With revPBE, we obtain for a (001) film of Ru2Al3 (about 14 Å thick) (remark: doubtful) a density of states within about 0.2 eV of the Fermi level of 0.204 states/eV per atom.
Calculations on a (11-20)-oriented rhombohedral In5P3Sb2 surface in R3m, #160 (slab thickness = 6.5 Å) with PET-OMAD-S (machine-learned potential) yield a surface energy of 0.53 J/m2.
With GGA-PBE, we obtain for the (110) surface of B2 KCl in Pm-3m (8.1 Å film) an electron affinity of 1.40 eV. In the lab, KCl (Fm-3m) shows an electron affinity of 0.38 eV (single crystal, additively coloured crystal with K colloids, 300-450 C, assuming metal work function 2.2 eV, electronic conductivity temperature dependence).
Calculations on a nickel-on-rhodium substitution (NiRh) (site 2 of 4) in trigonal RhCo2 in P3m1, #156 (25% Ni-doped) with GGA-PBE yield a density of states within about 0.4 eV of the Fermi level of 1.088 states/eV per atom, a spin polarisation near the Fermi level of -32.31 %, a net spin moment of the cell of 16.04 μB and a largest spin moment on one atom of 1.853 μB.
Calculations on Ta2O5 in Pmmn with GGA-PBEsol yield an energy of formation of -2.91 eV/atom. As measured, Ta2O5 (phase not stated) has a formation enthalpy of -488.8 kcal/mol (298 K, combustion calorimetry).
With MACE-MPA-0 (machine-learned potential), we obtain for tetragonal Ga5AsSb4 in I-4, #82 a lowest optical phonon at the zone centre (negative if imaginary) of 68.29 cm⁻¹.
With SCC-DFTB (tight binding), we obtain for a neutral Si vacancy (site 1 of 2) in R8 Si in R-3 (32-atom cell, from the pure elements) a defect formation energy of 1.74 eV.
Calculations on a (001)-oriented fcc nickel surface (slab thickness = 21.1 Å) with LDA (remark: doubtful: it includes the strain energy of another functional's geometry) yield a surface energy of 3.06 J/m2. Experimentally, Ni (Fm-3m) has a mean surface energy of 2.28 J/m² (crystal-vapor).
Calculations on an isolated sheet of aluminum monoselenide with GGA-PBE yield an ionization energy of 5.84 eV.
Calculations on a neutral Te vacancy (site 3 of 8) in MoW3Te8 in Pm (24-atom cell) with PBE+D3(BJ) yield a density of states within about 0.4 eV of the Fermi level of 0.398 states/eV per atom.
Calculations on a (100)-oriented monoclinic VReSi4 surface in C2/m, #12 (slab thickness = 11.5 Å) with GGA-PBE yield a density of states within about 0.2 eV of the Fermi level of 0.522 states/eV per atom.
With GGA-PBEsol, we obtain for Mn substituting for Li in LiNO3 in R-3c (1 in 8) a net spin moment of the cell of 4 μB and a largest spin moment on one atom of 4.242 μB.
Calculations on a neutral lithium vacancy defect (VLi) in a sheet of lithium hydroxide (24-atom cell, μi = μi(pure element)) with WC yield a defect formation energy of 5.17 eV.
With PET-OMat-S (machine-learned potential), we obtain for orthorhombic SnGeCSi5 in Amm2, #38 a transverse speed of sound in a polycrystal of 2.717 km/s and an elastic Debye temperature of 343.4 K.
With GGA-PBE, we obtain for a (110)-oriented orthorhombic zirconium disilicide surface in Cmcm, #63 (slab thickness = 14.3 Å) (remark: doubtful: it includes the strain energy of another functional's geometry) a surface energy of 1.79 J/m2.
With GGA-PBEsol, we obtain for a film with its surfaces parallel to the (11-20) planes of scandium diboride (around 11 angstroms thick, outermost scandium swapped out for hafnium) a mean distance to the nearest neighbour of 2.000 Å, a height between the outermost atoms of 9.489 Å and a distance from a replaced site to the nearest atom of the rest of the film of 2.528 Å.
Calculations on a neutral sulfur vacancy defect (VS) (6-fold site) in hexagonal Nb3S4 in P6_3/m, #176 (cell size N_atoms = 28) with r²SCAN yield a mean outward shift of the defect site's first shell of neighbours of 0.014 Å and a largest shift of a host atom of 0.066 Å.
With GGA-PBEsol, we obtain for a (11-20)-oriented rhombohedral InAlPAs surface in R3m, #160 (slab thickness = 16.3 Å) an ionization energy of 5.02 eV.
With GGA-PBEsol, we obtain for a neutral zirconium vacancy defect (VZr) (site 2 of 2) in rhombohedral Zr3NbC4 in R-3m, #166 (32-atom cell, μi = μi(pure element)) (remark: doubtful: it includes the strain energy of another functional's geometry) a defect formation energy of 9.48 eV.
Calculations on orthorhombic TiTaAl2 in Amm2, #38 with LDA yield a density of states within about 0.4 eV of the Fermi level of 0.669 states/eV per atom.
Calculations on a (110)-oriented tetragonal LaIrP surface in I4_1md, #109 (slab thickness = 7.3 Å) with r2SCAN+D3(BJ)-ATM (remark: doubtful: it includes the strain energy of another functional's geometry) yield a surface energy of 1.34 J/m2.
Calculations on a neutral silicon interstitial (Si_i) in fluorite-type cobalt disilicide in Fm-3m, #225 (cell size N_atoms = 24) with LDA yield a density of states within about 0.4 eV of the Fermi level of 0.220 states/eV per atom.
Calculations on monoclinic ZnSnAsP in Cc, #9 with r²SCAN yield a lattice constant a of 8.141 Å, a lattice constant b of 8.143 Å, a lattice constant c of 7.058 Å, a density of 5.038 g/cm³, a mean distance to the nearest neighbour of 2.437 Å and a β of the conventional cell of 125.2 °.
Calculations on orthorhombic HZO in Pmmn, #59 with r²SCAN yield a volume of 11.1 Å³/atom.
With LDA, we obtain for trigonal Ta6CN2 in P-31m, #162 a density of states within about 0.4 eV of the Fermi level of 0.333 states/eV per atom.
With LDA, we obtain for an isolated sheet of monoclinic SnPtS2Se2 in C2/m, #12 (1 ML) a hole mass (harmonic mean over directions) of 0.390 m_e.
With GGA-PBE, we obtain for a neutral lanthanum vacancy defect (VLa) (site 5 of 5) in trigonal La5YO9 in P3m1, #156 (cell size N_atoms = 45) a mean outward shift of the defect site's first shell of neighbours of 0.349 Å and a largest shift of a host atom of 0.704 Å.
Calculations on a film with its surfaces parallel to the (11-20) planes of AuAg (~9 Å thick ({110} of the parent cubic lattice), outermost Ag replaced by Hg) with LDA yield a density of states within about 0.2 eV of the Fermi level of 0.319 states/eV per atom.
Calculations on a (101)-oriented tetragonal Mo2Co surface in I4/mcm, #140 (slab thickness = 3.7 Å) with GGA-PBE (remark: doubtful: it includes the strain energy of another functional's geometry) yield a surface energy of 2.92 J/m2.
With r²SCAN, we obtain for a (10-11)-oriented hexagonal Ta2NbC3 surface in P-62m, #189 (slab thickness = 10.0 Å) (remark: doubtful: it includes the strain energy of another functional's geometry) a surface energy of 2.17 J/m2.
Calculations on a neutral zirconium vacancy defect (VZr) in rock-salt zirconium nitride (N-rich case, periodic cell with 32 atoms) with r²SCAN (remark: doubtful) yield a defect formation energy of -0.99 eV.
With GGA-PBE, we obtain for a (10-10)-oriented trigonal ScInGa2O6 surface in P-3m1, #164 (slab thickness = 5.7 Å) an ionization energy of 6.77 eV.